Computed values

DFT (r2SCAN) predicts that Mg2HfIr2Ag [P4/mmm] has a lowest principal value of ρe-ph at 300 K from the r2SCAN functional of 4.91 μΩ·cm, a ratio of the largest to the smallest principal resistivity calculated with r2SCAN of 3.10, a phonon-limited resistivity at 77 K from the Ziman formula (r2SCAN) of 1.63 μΩ·cm, a temperature coefficient of the phonon-limited resistivity at 300 K in r2SCAN of 0.357 % per K, a Drude mean free time of electrons at 300 K from the r2SCAN functional of 23.3 fs and a ħω_p (r²SCAN) of 4.84 eV. DFT-PBEsol gives TiNbRu2 [P4/mmm] an average volume per atom of 14.8 Å^3/atom. G0W0 from r2SCAN (with r2SCAN's spin-orbit coupling added) predicts that Ca2PbGeTe4 [Cmmm] has a minimum vertical band gap from one-shot GW with spin-orbit coupling of 0.66 eV and a theoretical minimum direct gap minus fundamental gap from G0W0 with spin-orbit coupling of 0.00 eV. hybrid DFT (HSE06) predicts that KPrCd2S4 [P-3m1] (remark: 4f levels left out) has a theoretical energy gap of 2.79 eV. DFT (r2SCAN) predicts that In2WN4 [Fd-3m] has a heat of formation of -0.17 eV/atom. r2SCAN+rVV10 predicts that CaZrTiN3 [P3m1] has a modulus of rigidity (G) of 152 GPa and a Young's modulus of elasticity of 367 GPa. DFT (r2SCAN) gives GeOF2 [Pna21] a theoretical energy gap of 5.12 eV. hybrid DFT (HSE06) predicts that Te8S [C2] has a theoretical energy gap of 0.76 eV.